Calculated properties

We ran r²SCAN on CuS2O4P2F12 in Fdd2, orthorhombic and found that its shortest S–O bond length is 1.43 Å, its shortest P–F bond length is 1.58 Å and its shortest Cu–F bond length is 1.93 Å. When Er2SiO4Se in Pbcm, orthorhombic is calculated with r²SCAN, the shortest Si–O bond length is 1.63 Å, the shortest Er–O bond length is 2.31 Å and the shortest Er–Se bond length is 2.85 Å.